With CCSD(T)//ωB97X-D3(BJ), we obtain for the fragmentation of an isolated MoCl2(CO) molecule into MoCl2⁻ and CO upon electron attachment (remark: not checked against measurements; a ground state's spin is unsure) a thermochemical threshold Eth(0 K) of -1.48 eV.